Computed values

DFT (r2SCAN) predicts that Pd5Al3 in Pbam has a formation energy of -0.9 eV/atom. DFT (r2SCAN) gives a random alloy of W0.25Cr0.75 in Im-3m a formation energy of 0.1 eV/atom. DFT (r2SCAN) gives a random alloy of Pt0.25Rh0.75 in Fm-3m a formation energy of 0.0 eV/atom. r²SCAN+rVV10 gives Ni2AsS2 in P63/mmc a formation energy of -0.3 eV/atom.